compound	system	method	remark	result
amorphous HfO2 with 6.7 OH per nm²	reaction [C3H3N2]H* + HfCl4 → [C3H3N2]HfCl3* + HCl at a full inhibitor layer of imidazole (bound by imidazole + OH* → C3H3N2* + H2O; 3.3 per nm²), 1.19 nm² cell, gas at 10 Pa	transition-state theory on optB88-vdW//r2SCAN+rVV10	not checked against measurements; an unconfirmed saddle; one patch of a glass that a learned potential made; with estimated vibrations	decadic logarithm of the rate coefficient in s⁻¹ for reaction out of the adsorbed state at 250 °C -7.4
methylated a-SiO2 (SiOCH model) with 2.8 Si-CH3 and 1.4 OH per nm²	reaction O-H* + Ru(EtCp)2 → O-Ru(EtCp)* + EtCpH (Ru(EtCp)2 = bis(ethylcyclopentadienyl)ruthenium) at a full inhibitor layer of (3-aminopropyl)triethoxysilane (bound by APTES + H* → SiC7H18NO2* + C2H6O; 0.7 per nm²), 1.45 nm² supercell, gas pressure 10 Pa	transition-state theory on HSE06-D3(BJ)//r2SCAN+rVV10	not checked against measurements; one patch of a glass that a learned potential made; the slab may have a lower form; with estimated vibrations	decadic logarithm of the rate coefficient in s⁻¹ for reaction out of the adsorbed state at 250 °C -13.8
clean W(110) surface	reaction MoCl5 → MoCl4* + Cl* at a full inhibitor layer of phenol (bound by phenol → C6H5O* + ½ H2; 2.7 per nm²), less one molecule per cell,, 1.48 nm² supercell, gas pressure 10 Pa	transition-state theory on optB88-vdW//r2SCAN+rVV10	not checked against measurements; with estimated vibrations	decadic logarithm of the rate coefficient in s⁻¹ for reaction out of the adsorbed state at 400 °C 11.9
bare Cu(111)	reaction Ta(NtBu)(NMe2)3 → Ta(NtBu)(NMe2)2* + NMe2* (Ta(NtBu)(NMe2)3 = (tert-butylimido)tris(dimethylamido)tantalum) at a full inhibitor layer of butanethiol (bound by BuSH → C4H9S* + ½ H2; 6.1 per nm²), less one molecule per cell,, 1.48 nm² cell, gas at 10 Pa	transition-state theory on optB88-vdW//r2SCAN+rVV10	not checked against measurements; a surface atom is drawn up, over an unknown barrier; an inhibitor lifts off the surface, over an unknown barrier; an unconfirmed saddle; includes a rearrangement of the surface; the inhibitors move aside, over an unknown barrier; with estimated vibrations	decadic logarithm of the rate coefficient in s⁻¹ for reaction out of the adsorbed state at 250 °C -8.0
bare Ru(0001)	reaction Ru(acac)3 → Ru(acac)2* + acac* (Ru(acac)3 = tris(acetylacetonato)ruthenium) at a full inhibitor layer of bis(dimethylamino)dimethylsilane (bound by SiMe2(NMe2)2 → SiC6H17N2* + ½ H2; 1.9 per nm²), 1.57 nm² cell, gas at 10 Pa	transition-state theory on optB88-vdW//r2SCAN+rVV10	not checked against measurements; a structure isn't fully relaxed; a surface atom is drawn up, over an unknown barrier; from a constrained structure, not a true saddle; with estimated vibrations	decadic logarithm of the rate coefficient in s⁻¹ for reaction out of the adsorbed state at 250 °C -42.5